Computed values

Task: estimate the r²SCAN+rVV10 result for TiTe3 (space group P21/m).
Answer: average Ti Bader charge 1.46 e and average Te Bader charge -0.49 e

Q: What does r²SCAN+rVV10 give for C14H18O2 (space group P-1)?
A: The second-order elastic constant C11 is 17.4 GPa, the second-order elastic constant C12 is 9.5 GPa, the second-order elastic constant C13 is 9.8 GPa, the second-order elastic constant C22 is 21.1 GPa, the second-order elastic constant C23 is 8.9 GPa and the second-order elastic constant C33 is 16.0 GPa.